Calculated properties

With r2SCAN+rVV10, we obtain for a free-standing Hf$_{0.5}$Zr$_{0.5}$O$_2$ slab (parent phase: monoclinic P21/c, orientation: (111), cation layers: 5) (ordered in alternate Hf and Zr planes, lattice relaxed in the film plane, areas from the initial cut, zero adsorbate coverage) (remark: this method missed its lab check) a change from the bulk in the spacing between cation layers 1 and 2 (counted from the surface, mean of both faces) of 0.8 % and a change from the bulk in the spacing between cation layers 2 and 3 (counted from the surface, mean of both faces) of 1.4 %.